DFT results

[PET-MAD-S 1.6 (machine-learned potential)] SnSi2 in P-3m1, no. 164: shear modulus (Hill average) = 36.17 GPa, Young's modulus (Hill average) = 91.57 GPa, elastic constant C11 = 118.6 GPa, elastic constant C12 = 41.14 GPa, elastic constant C13 = 34.15 GPa, elastic constant C33 = 130.8 GPa
[PET-OMat-S (machine-learned potential)] cubic PbHfO3 in Pm-3m: shear modulus (Hill average) = 87.43 GPa, Young's modulus (Hill average) = 223.1 GPa, elastic constant C11 = 321.1 GPa, elastic constant C12 = 88.58 GPa, elastic constant C44 = 72.16 GPa, Poisson's ratio (Hill average) = 0.276
[GFN1-xTB (tight binding)] GaAl5P5Sb in Cm: shear modulus (Hill average) = 34.98 GPa, Young's modulus (Hill average) = 90.04 GPa
[PBE] Hg2SSe in P3m1 (remark: doubtful): shear modulus (Hill average) = 13.77 GPa, Young's modulus (Hill average) = 37.53 GPa, elastic constant C11 = 64.56 GPa, elastic constant C12 = 39.93 GPa, elastic constant C13 = 30.89 GPa, elastic constant C33 = 76.92 GPa
[SevenNet-0 (machine-learned potential)] Sr2PbTiO6 in P4mm, no. 99 (remark: doubtful: it relaxed to a cell whose proportions differ from the given one's by over 8%): shear modulus (Hill average) = 33.37 GPa, Young's modulus (Hill average) = 86.67 GPa, elastic constant C11 = 163.0 GPa, elastic constant C12 = 76.55 GPa, elastic constant C13 = 53.83 GPa, elastic constant C33 = 60.05 GPa
[PET-MAD-S 1.6+D3(BJ) (machine-learned potential)] Cd6SeSTe4 in C222, no. 21: shear modulus (Hill average) = 13.10 GPa, Young's modulus (Hill average) = 35.75 GPa, Poisson's ratio (Hill average) = 0.365, longitudinal speed of sound in a polycrystal = 3.300 km/s, transverse speed of sound in a polycrystal = 1.523 km/s, elastic Debye temperature = 161.3 K
[MACE-MPA-0 (machine-learned potential)] CaVSi in P4/nmm: shear modulus (Hill average) = 25.35 GPa, Young's modulus (Hill average) = 66.00 GPa, elastic constant C11 = 75.44 GPa, elastic constant C12 = 51.38 GPa, elastic constant C13 = 41.52 GPa, elastic constant C33 = 80.32 GPa
[AM05] open-framework Si (Si24): shear modulus (Hill average) = 47.45 GPa, Young's modulus (Hill average) = 119.2 GPa, Poisson's ratio (Hill average) = 0.256, Vickers hardness (empirical estimate) = 7.165 GPa, longitudinal speed of sound in a polycrystal = 8.226 km/s [experimental value: Si (Fd-3m): shear modulus 64.1 GPa, microindentation hardness 1150 kgf/mm², longitudinal speed of sound 8430 m/s; Si (diamond, Fd-3m): Young's modulus 160 GPa; Si (phase not stated): Poisson's ratio 0.22 (isotropic average)]